Ag2HgSnSe2S2 (No. 5) by BSE on r2SCAN -> S K-edge linear dichroism 0.20 Mb, energy of the first S K-edge peak below the conduction band minimum (BSE) -1.0 eV